First-principles data

| compound | symmetry | case | functional | density of states N(E) averaged over approximately E_F ± 0.2 eV [states/eV per atom] |
|---|---|---|---|---|
| TiWCr₂N₂ | P4mm | (110) surface plane, 8.3 Å slab | HSE12+SOC | 0.237 |
| Y₂ZrP₃ | I4/mmm | - | HSE | 0.221 |
| Sc5Se4S | Immm | (010) surface, 5.3 Å film | HSE12s | 0.419 |
| HfTaSi | I4/mmm | (001) surface plane, 21.7 Å slab | TASK | 0.432 |